HSE06 hybrid DFT run on Ir4Zn5 (space group I4/mmm) finished: theoretical E_gap = 0.0 eV
DFT (PBEsol) run on ZrPS (space group P4/nmm), (100) surface, 8.9 Å film finished: surface energy = 1.3 J/m²